Calculated properties

formula, symmetry, system, functional, result
ordered HgS0.25Se0.25Te0.5, P3m1, -, PBEsol, volume per atom 30.7 Å³/atom
cubic Sr2MgMoO6, -, -, PBEsol, static dielectric constant ε0 37.4
TiCu3Ga4, P4/mmm, -, rVV10, computed band gap 0.00 eV
ordered Hf0.5Zr0.5C, P4/mmm, -, PET-OMAD-S (machine-learned potential), polycrystalline shear wave velocity 3.885 km/s; Debye temperature derived from elastic moduli 552.2 K
ordered ZrS0.5SeTe0.5, P3m1, -, r2SCAN+rVV10, DOS within ~0.2 eV of EF 0.193 states/eV per atom
PdNb2S4Se2, C2/m, -0.5% uniaxial strain along [010], r2SCAN+D3(BJ), cell length a 12.16 Å; lattice constant b 3.284 Å; c 9.959 Å; theoretical density 5.321 g cm⁻³; mean nearest-neighbour distance 2.425 Å; min. Nb–1NN distance 2.473 Å
Mg5ZnO6, R32, "+1% biaxial strain in the (0001) plane, other dimensions held", PBEsol, computed minimum direct band gap 2.623 eV
ordered Ta0.5Nb0.5Co2Al3, I4/mmm, -, PET-OMat-S (machine-learned potential), K0 164 GPa
YScIn2N4, P2/m, -, PET-OMat-S+D3(BJ) (machine-learned potential), GH 94.26 GPa; Hill Young's modulus EH 239.3 GPa; Voigt-Reuss-Hill Poisson ratio ν_VRH 0.269; polycrystalline longitudinal elastic wave velocity vl 6.611 km/s; polycrystalline shear wave velocity 3.715 km/s; Debye temperature derived from elastic moduli 526.8 K
MgMo2Pt3, P4/mmm, -, PBEsol, volume per atom 15.1 Å³/atom
ordered Cd0.25Zn0.75S0.75Te0.25, P3m1, "+1.5% uniaxial strain along [1-100], other dimensions held", PBEsol, strain energy Es 1.517 meV per atom; uniaxial stress σ (positive in tension) 1.417 GPa
Sn3S5Te, P31m, -, mBEEF, computed band gap 1.08 eV